Calculated properties

A (10-11) film of Y4Rh2Au (about 12 Å thick (on the ordered crystal's own axes), with La for the outermost Y) was studied in HSE06, where its electron work function equals 2.5 eV.
Within PBEsol, ordered Ga0.2Al0.8P0.4As0.6 (space group I-4m2) is found to have a bulk elastic modulus of 77 GPa.